Computed values

NaLiBi2O6 in R3 | GGA-PBEsol (remark: doubtful) | hole conductivity effective mass (directional harmonic mean): 4.349 m0
Ge5HfN8 in I-4 | revTPSS | me*: 0.19 m0
AlZr3 in Pm-3n, at the lattice parameters of Nb3Al | PET-OMAD-S (machine-learned potential) | polycrystalline longitudinal sound velocity: 6.053 km/s | isotropic aggregate VS: 2.920 km/s | θD^el: 379.8 K
AlWRu in I4mm, at 16 GPa | PBE+rVV10L | atomic volume: 13.6 Å³/atom